First-principles data

formula & symmetry & system & functional & remark & result & measured \\
\hline
HgTe & P3221 & (10-10) surface, 17.8 Å film & HSE06@PBE & - & calculated smallest direct gap 1.343 eV & bulk HgTe (zincblende, F-43m): band gap 0.0 eV (298 K, zero-gap, direct) \\
WHfO4 & No. 47 & - & GGA-PBE & - & density of states within about 0.4 eV of the Fermi level 0.493 states/eV per atom & - \\
Sc3Al2InN6 & Cm & - & r²SCAN & - & volume 10.7 Å³ per atom & - \\
CaBe2Ge2 & No. 67 & In on the Ge site (4-fold site), substituted fraction x = 1/12 & GGA-PBE & - & density of states within about 0.4 eV of the Fermi level 0.162 states/eV per atom & - \\
Na3AsS4 & No. 217 & Sn on the As site, substituted fraction x = 1/4 & r²SCAN & doubtful: it includes the strain energy of another functional's geometry & substitution energy 0.49 eV & - \\
InGa2As3 & No. 44 & (100) slab, thickness t = 4.1 Å & DFT-LDA & - & ionization potential 5.36 eV & - \\
Si4GeC3 & No. 215 & neutral antisite Si on the Ge sublattice, supercell size: 32 atoms & DFT-LDA & doubtful & density of states within about 0.4 eV of the Fermi level 0.101 states/eV per atom & - \\
YCo2B2 & No. 139 & Mn on the Co site, substituted fraction x = 1/10 & GGA-PBEsol & - & density of states within about 0.4 eV of the Fermi level 0.444 states/eV per atom & - \\
WCr2Si6 & No. 21 & (001) slab, thickness t = 6.4 Å & DFT-LDA & doubtful & work function 4.62 eV & - \\
ZrNbF6 & No. 225 & Sc on the Zr site, substituted fraction x = 1/4 & r²SCAN & - & lattice constant a 8.277 Å; mean distance from the doped site to its 6 nearest neighbours 2.063 Å; change in volume per atom -1.343 % & - \\
B6As & No. 166 & (0001) slab, thickness t = 7.9 Å & GGA-PBE & - & electron affinity 4.17 eV & - \\
Rh2S3 & - & slab model of the (0001) surface, thickness ≈ 8 Å, Ir substituted for the outermost Rh & HSE06@PBE & - & ionization potential 5.73 eV & - \\
InGa3Al2P2As4 & No. 1 & - & GGA-PBE & doubtful: it includes the strain energy of another functional's geometry & energy of mixing from In2AlPAs2 and Ga2AlPAs2 in the Cm structure 6.375 meV/atom & - \\
Ni3Fe & No. 139 & (100) slab, thickness t = 5.2 Å & GGA-PBEsol & - & density of states within about 0.2 eV of the Fermi level 1.165 states/eV per atom; spin polarisation near the Fermi level -72.11 %; largest spin moment on one atom 2.974 μB & - \\
NbFe6Ge6 & No. 191 & (10-11) slab, thickness t = 3.8 Å & GGA-PBE & - & density of states within about 0.2 eV of the Fermi level 0.858 states/eV per atom; spin polarisation near the Fermi level -9.85 %; largest spin moment on one atom 2.402 μB & - \\
Mn3Ge & No. 221 & Si on the Ge site, 25% Si substitution & DFT-LDA & - & density of states within about 0.4 eV of the Fermi level 1.101 states/eV per atom; spin polarisation near the Fermi level 38.38 %; net spin moment of the cell 20.75 μB; largest spin moment on one atom 1.798 μB & - \\
TaSiC2 & No. 186 & neutral antisite Si on the Ta sublattice, supercell size: 32 atoms & GGA-PBEsol & - & mean outward shift of the defect site's first shell of neighbours -0.158 Å; largest shift of a host atom 0.184 Å & - \\
2H-WSe2 & No. 194 & Br on the Se site, 25% Br-doped, under +1% (0001) epitaxial strain & DFT-LDA & - & calculated widest gap near the Fermi level 0.252 eV; calculated gap between filled and empty levels 0.000 eV & undoped WSe2 (P63/mmc): band gap 1.21 eV (indirect, bulk) \\
ordered Cd0.5Hg0.5S & No. 31 & - & revTPSS & doubtful: it includes the strain energy of another functional's geometry & formation energy -0.32 eV per atom & - \\
W2Ge3 & No. 139 & - & GGA-PBE & - & density of states within about 0.4 eV of the Fermi level 0.528 states/eV per atom & - \\
BaZnAsF & No. 129 & (100) slab, thickness t = 8.4 Å & PET-MAD-S 1.6 (machine-learned potential) & - & surface energy 0.67 J/m² & - \\
HfSnSe4 & No. 164 & neutral H interstitial, supercell size: 24 atoms, reference: pure elements & GGA-PBE & doubtful: it includes the strain energy of another functional's geometry & formation energy 0.76 eV & - \\
Ru2Pt & C2/m & (110) surface, 5.2 Å film & r²SCAN & - & work function 4.64 eV & - \\
RbZn4As3 & P4/mmm & neutral Zn-on-As antisite (4-fold site), 32-atom cell, from the pure elements & r²SCAN & - & formation energy 2.46 eV & - \\
L12 LiAl3 & - & (111) slab, thickness t = 7.0 Å & GGA-PBE & doubtful & density of states within about 0.2 eV of the Fermi level 0.443 states/eV per atom & - \\
WB & No. 15 & - & r²SCAN & - & density of states within about 0.4 eV of the Fermi level 0.293 states/eV per atom & - \\
InTe & No. 194 & 2D sheet, 1-layer-thick film & HSE & - & ionization potential 5.88 eV & - \\
ordered Sn0.75Ge0.25O & No. 107 & 2D sheet, 2-layer stack & DFT-LDA & - & electron affinity 3.58 eV & - \\
AuIn4 & No. 139 & neutral missing In atom (12-fold site), 25-atom simulation cell, In-rich chemical potentials & SevenNet-0 (machine-learned potential) & - & formation energy 0.08 eV & - \\
Ge4Si3C & No. 160 & (11-20) slab, thickness t = 7.5 Å & r²SCAN & - & ionization potential 4.90 eV & - \\
Ge2SiN4 & I-42d & - & r²SCAN & - & lattice constant a 6.728 Å; lattice constant c 6.610 Å & - \\
β-Sn3N4 & No. 176 & (0001) slab, thickness t = 8.6 Å & GGA-PBE & - & electron affinity 5.63 eV & - \\